Calculated properties

| Compound | Symmetry | Theory | Remark | Surface formation energy [J m⁻²] |
|---|---|---|---|---|
| (111)-oriented Ca3V2O8 surface | #70 | r2SCAN | perhaps lowered by a distortion | 0.99 |
| (102)-oriented Zn2GaPN4 surface | #82 | r2SCAN | - | 2.12 |